Simulation summary

Q: What does RPBE give for a Si dangling bond (two Si and one O back bonds) near the interface of Al-doped HfO2/SiO2/Si(001) (0.4 Å into the Si from interface 4, the lower (001) face of Si against SiO2, total charge 0, reaction: Si• + H2 → Si-H + H) (remark: one path at one site in one model; the released atom ends up bonded, not free; an end point may not be fully relaxed; more than one step, with one saddle converged; the same calculation in HSE06 missed its lab check)?
A: The backward barrier is 0.93 eV.